{"compound": "tetragonal BaTiO3", "space_group": "P4mm", "system": "Cr on Ba's site", "method": "DD-RSH-CAM", "remark": "the perfect host is probably unstable at 0 K", "minimum Cr–O interatomic distance in charge state +3 [Å]": 1.51, "Δr(Cr) from the lattice site, q = +3 [Å]": 1.24, "minimum Cr–O interatomic distance in charge state +1 [Å]": 1.85, "Δr(Cr) from the lattice site, q = +1 [Å]": 1.22, "minimum Cr–O interatomic distance in charge state 0 [Å]": 2.02, "Δr(Cr) from the lattice site, q = 0 [Å]": 1.24}
{"compound": "amorphous indium gallium zinc oxide with an atomic ratio of In:Ga:Zn = 1:1:4", "system": "O atom (bonded to 2 Ga and 2 Zn at 1.87 to 2.08 Å), quenched structure 2, no defects", "method": "LAK on r2SCAN geometries", "remark": "such values missed their lab check; a learned potential made the glass", "¹⁷O quadrupolar coupling constant C_Q [MHz]": -2.24}
{"compound": "wurtzite Al0.75Sc0.25N with O on 6.25% of the anion sites and compensating vacancies on 2.08% of the cation sites", "system": "stress-free, one quasi-random Al35Sc12N45O3 cell, uniform polarization reversal through the layered hexagonal structure", "method": "r2SCAN+rVV10", "transition-state cell volume normalized per cation site [Å^3]": 21.34, "c/a ratio at the transition state": 1.287, "calculated energy band gap (at the transition state) [eV]": 2.5}
{"compound": "a-InGaZnO₄ (cooling rate 3 K/ps)", "system": "O atom (bonded to 1 In and 3 Zn; 3.87 Å from the defect) at an O vacancy holding two H (charge +2; as one H on metal and a hydroxyl; the missing O was bonded to 3 Ga; nearest metals Ga at 1.6 Å, Ga at 2.1 Å, Ga at 2.7 Å, Ga at 2.9 Å and In at 3.4 Å)", "method": "DFT (r2SCAN)", "remark": "such values missed their lab check; a learned potential made the glass; includes a lasting rearrangement of the glass", "¹⁷O quadrupolar coupling constant C_Q [MHz]": 2.37, "asymmetry parameter of the nuclear quadrupole interaction": 0.43}
{"compound": "Sc adatom on free-standing graphene with a divacancy having 4 edge C atoms substituted by O", "method": "RPBE on r2SCAN+rVV10 geometries", "remark": "the same calculation in r2SCAN+rVV10 missed its lab check", "−ΔE_ads at the most stable site, relative to the free atom [eV]": 3.77, "transition-state energy for penetration relative to the free atom [eV]": -2.70, "energy at the most stable site relative to an adatom on the pristine sheet [eV]": -2.91, "transition-state energy for passing through the sheet, relative to an adatom on the pristine sheet [eV]": -1.84}
{"compound": "hydroxylated monoclinic HfO₂(-111) surface (2.3 terminal OH/nm², 2.3 bridging OH/nm²)", "system": "surface Hf atom (bonded to 6 O, and to S of the adsorbate; 1.8 Å below the adsorbate-free surface's top heavy atom) beside intact adsorbed BuSH, adsorption density 0.76 nm⁻²", "method": "r2SCAN ΔSCF on r2SCAN+rVV10 geometries", "remark": "its lab check passed, but had no case like this; less sure for a transition metal in a compound", "ΔE_B(Hf 4f7/2) relative to the substrate line [eV]": 0.07, "Hf 4f7/2 BE shift from the substrate line (initial-state part only) [eV]": 0.08, "final-state component of the Hf 4f7/2 CLS (referenced to the substrate line) [eV]": -0.01}
{"compound": "Si(100)-(2×1), with one H on each dimer atom", "system": "Br atom (in Br3Hf; bonded to Hf; one of 3 alike) of the adsorbed product of the step Si-H* + HfBr4 → Si-HfBr3* + HBr, coverage 0.85 per nm²", "method": "r2SCAN ΔSCF on r2SCAN+rVV10 geometries", "remark": "its lab check passed, but had no case like this; the product may have lower forms", "Br 3d5/2 core-electron binding energy (CEBE) from the adsorbate-free substrate's vacuum level on a scale anchored to one measured line [eV]": 74.66}
{"compound": "ferroelectric orthorhombic phase of ZrO₂ with 12.5% Ce on cation sites, the dopants filling neighbouring cation layers perpendicular to [010] one after another", "system": "fully relaxed Zr₂₈Ce₄O₆₄ supercell", "method": "DFT (PBEsol)", "mean static relative permittivity at constant strain": 30.5, "static relative permittivity ε_r along the long axis a at constant strain": 24.7, "ε_22^S (static)": 31.4, "static relative permittivity ε_r along the polar c-axis at constant strain": 35.6}
{"compound": "Ni substituting for Al at the coincidence interface of NiAl(110) with Ta-terminated WC-type TaN(0001)", "system": "one antisite atom per 1.51 nm², matched at 13:20 surface cells, rotated by 16.1°, TaN strained by 1.5% and -0.6%", "method": "DFT (PBEsol)", "remark": "the same calculation in r2SCAN missed its lab check; an idealized interface, with no sites tried inside the TaN; the conductor would break within itself first", "Rice–Wang ΔW_sep per antisite atom, antisite on the TaN fracture surface (negative = embrittling) [eV]": 2.15}
{"compound": "TiN (100), bare", "system": "reaction MeSO3H → O3SMe* + H* (by O-H scission, with the H going to the surface's N; MeSO3H = methanesulfonic acid), 1.16 nm² supercell, gas pressure 10 Pa", "method": "transition-state theory on rev-vdW-DF2//r2SCAN+rVV10", "remark": "this method missed its lab check on sticking probabilities; no saddle was found", "log10(forward TOF / s⁻¹) at 250 °C, without the back reaction": 4.4}
{"compound": "hexagonal ZrB₂", "space_group": "P6/mmm", "system": "substitutional copper impurity at the boron site", "method": "PBEsol on r2SCAN geometries", "remark": "not checked against measurements; may not be converged with the cell's size", "Cu impurity formation energy, referenced to bulk Cu and bulk B [eV]": 2.51}
{"compound": "gas-phase reaction e + HfCl(NH₂)₂ → NH₂⁺ + HfCl(NH₂) + 2e", "method": "B2GP-PLYP-D3(BJ)//ωB97X-D3(BJ)", "remark": "not checked against measurements; the spin-orbit correction may lower a closed shell slightly too much", "thermodynamic threshold (T = 0 K) [eV]": 15.51}
{"compound": "amorphous In-Ga-Zn oxide (In:Ga:Zn = 4:2:3)", "system": "O atom (bonded to 1 In, 1 Ga and 2 Zn; to 1 In, 1 Ga and 1 Zn without the defect; 2.86 Å from the defect) at interstitial H (charge -1; as H on metal; nearest metals Zn at 1.7 Å, In at 2.0 Å, Ga at 2.5 Å, Zn at 3.0 Å and In at 3.1 Å)", "method": "DFT (r2SCAN)", "remark": "such values missed their lab check; a learned potential made the glass; usually not the lowest form at this charge; includes a lasting rearrangement of the glass", "¹⁷O quadrupolar coupling constant C_Q [MHz]": -2.04, "asymmetry parameter of the nuclear quadrupole interaction": 0.52}
{"compound": "AlHMe2 adsorbed on bare Ge(100), with buckled dimers (p(2×2))", "system": "coverage 0.78 per nm², reacted: split into AlC2H6 (on Ge) and H (on Ge), 1 Al-H bond opened", "method": "rev-vdW-DF2//r2SCAN+rVV10", "remark": "the same calculation in r2SCAN+rVV10 missed its lab check; counts from the monomer, though the vapour can be largely dimers; other products may be lower", "reactive adsorption energy from the gas (negative if exothermic) [eV]": -1.62}
{"compound": "amorphous indium gallium zinc oxide with an atomic ratio of In:Ga:Zn = 3:1:2", "system": "H atom (of a hydroxyl; nearest O at 1.023 and 1.51 Å; its O has Zn at 1.94 Å (which has 4 O), In at 2.13 Å (4 O)) at interstitial H (charge -1; as a hydroxyl; nearest metals Zn at 2.5 Å, Ga at 2.6 Å, Zn at 2.6 Å, Zn at 2.6 Å and In at 2.7 Å)", "method": "HSE06 on r2SCAN geometries", "remark": "such values missed their lab check, which had only other elements; a learned potential made the glass; it may ionize in a larger cell; metals trap two of the electrons, and in HSE06 such forms are almost never as stable as charge +1; includes a lasting rearrangement of the glass", "electric quadrupole coupling constant C_Q of the ²H nucleus [MHz]": 0.143, "asymmetry parameter of the nuclear quadrupole interaction": 0.13}
{"compound": "gaseous GaO(OH)", "system": "name: hydroxooxogallium", "method": "ωB97X-D3(BJ)", "zero point energy (ZPE) [eV]": 0.422}